Calculated properties

According to r²SCAN, Ti_Al at the Σ5 (310)[001] STGB of CsCl-type RhAl (on the most open Al site of the GB, 1 solute/0.84 nm²) (remark: not checked against measurements) has an E_seg vs. substitutional solute in bulk RhAl (E_seg < 0: segregation favored) of -0.34 eV.